InGa4P3As2 [Imm2]; PET-MAD-S 1.6 (machine-learned potential); B0 68 GPa
orthorhombic Ta4Pd [Fmmm, no. 69]; EAM (force field) (remark: doubtful: it relaxed to a cell whose proportions differ from the given one's by over 8%); B0 179 GPa
hexagonal V4AgGaC2 [P-6m2, no. 187]; MACE-MPA-0 (machine-learned potential); B0 152 GPa
monoclinic In3GaSbAs3 [Pm, no. 6]; PET-MAD-S 1.6 (machine-learned potential); B0 19 GPa
Ti6WCo5 [Immm]; MACE-MPA-0 (machine-learned potential); B0 179 GPa
rhombohedral Sr2Ca2Zn3 [R-3m, no. 166]; PET-OMat-S (machine-learned potential); B0 20 GPa
tetragonal V5Ir4Pt [P4/mmm, no. 123]; DFT-PBEsol; B0 293 GPa
monoclinic Ca2Fe2Ge2N [C2/m, no. 12]; SevenNet-l3i5 (machine-learned potential); B0 79 GPa
monoclinic Cd3Hg2Se3S2 [Cm, no. 8]; Stillinger-Weber (force field); B0 57 GPa
orthorhombic Pd11PtAl4 [Amm2, no. 38]; PET-OMat-S (machine-learned potential); B0 162 GPa
BePbSb2 [I-42d]; PET-OMAD-S (machine-learned potential); B0 46 GPa
monoclinic Pt10GeSi4 [C2/m, no. 12]; DFT-PBEsol; B0 225 GPa